Computed values

When rhombohedral Ba<sub>6</sub>PdPt<sub>2</sub>Ag (R3, #146) is calculated with r2SCAN, the formation energy from the elements is -0.54 eV per atom.

We ran r2SCAN on rhombohedral FrTaF<sub>6</sub> (R-3, #148) and found that its formation energy from the elements is -3.52 eV per atom.

When triclinic K<sub>4</sub>CePu<sub>3</sub>O<sub>12</sub> (P-1, #2) is calculated with r2SCAN, the formation energy from the elements is -2.79 eV per atom.

When orthorhombic Sr<sub>2</sub>BiF<sub>8</sub> (Immm, #71) is calculated with r2SCAN, the formation energy from the elements is -3.28 eV per atom.

When C6H7Br2N (P21/c) is calculated with r2SCAN+rVV10, the formation energy from the elements is -0.12 eV per atom.

When triclinic C<sub>5</sub>H<sub>6</sub>N<sub>3</sub>Br (P-1, #2) is calculated with r2SCAN+rVV10, the formation energy from the elements is -0.04 eV per atom.

When CuInV4S8 (I-4m2) is calculated with r2SCAN, the formation energy from the elements is -1.08 eV per atom.

We ran r2SCAN on orthorhombic CaPd<sub>4</sub> (Imma, #74) and found that its formation energy from the elements is -0.38 eV per atom.

When Zr2Br3Cl3 (P-62m) is calculated with r2SCAN+rVV10, the formation energy from the elements is -1.84 eV per atom.

When monoclinic Ba<sub>2</sub>AuGa<sub>2</sub> (C2/c, #15) is calculated with r2SCAN, the formation energy from the elements is -0.57 eV per atom.

When monoclinic CuAsO<sub>4</sub> (C2/m, #12) is calculated with r2SCAN+rVV10, the formation energy from the elements is -0.98 eV per atom.

We ran r2SCAN+rVV10 on triclinic C<sub>7</sub>H<sub>11</sub>O<sub>15</sub>S<sub>2</sub>Sc<sub>3</sub> (P-1, #2) and found that its formation energy from the elements is -1.43 eV per atom.